DFT results

VZr₂TaSi₄ (Pmmm), at 12 GPa
functional: GGA-PBEsol
cell volume per atom: 15 Å³ per atom